[PET-OMat-S (machine-learned potential)] (11-20) Zn₃CdMgS₅ surface (R3m), 3.9 Å film: γ_surf = 0.3 J/m²
[SevenNet-l3i5 (machine-learned potential)] (11-20) MnCdSSe surface (R3m), 5.7 Å film (remark: not the ground state): γ_surf = 0.5 J/m²
[r2SCAN] Cd3Se2S (Imm2), (100) surface, 6.5 Å film (remark: doubtful: it includes the strain energy of another functional's geometry): γ_surf = 0.4 J/m²
[ADP (force field)] (111) niobium surface, 3.8 Å film: γ_surf = 2.0 J/m² [experiment: Nb (Im-3m): mean surface energy 2.1 J/m² (high temperature, near melting point)]
[WC] W2Mo (I4/mmm), (001) surface, 18.9 Å film (remark: doubtful: it includes the strain energy of another functional's geometry): γ_surf = 4.5 J/m²
[PBE] (11-20) Ag₃Pd surface (P-6m2), 5.6 Å film (remark: doubtful: it includes the strain energy of another functional's geometry): γ_surf = 1.1 J/m²
[MACE-MPA-0 (machine-learned potential)] (110) chalcopyrite copper gallium telluride surface, 6.4 Å film: γ_surf = 0.3 J/m²
[PBEsol] (100) cadmium oxide surface (P4₂/mnm), 12.2 Å film: γ_surf = 0.6 J/m² [experiment: CdO (Fm-3m): mean surface energy 0.5 J/m² (rough surface enthalpy from heat of dissolution of powder, heat of solution calorimetry)]